CdHg$_{3}$Se$_{4}$ (Pmn2$_{1}$), (110)-oriented surface, HgSe termination above HgSe, HgSe and CdSe
functional: r2SCAN+rVV10
surface energy: 0.27 J/m²

RhBO$_{3}$ (R$\bar{3}$c), (0001)-oriented surface, half a plane of Rh termination above BO$_{3}$
functional: r2SCAN
surface energy: 1.98 J/m²

RhF$_{3}$ (R$\bar{3}$c), (10$\bar{1}$0)-oriented surface, RhF$_{3}$ termination above RhF$_{3}$
functional: r2SCAN
surface energy: 1.56 J/m²

Ca$_{2}$GeB$_{2}$O$_{7}$ (P$\bar{4}$2$_{1}$m), (101)-oriented surface, O (out of BO$_{3}$) termination above Ca, BO$_{2}$ (out of BO$_{3}$) and GeO
functional: r2SCAN
surface energy: 1.41 J/m²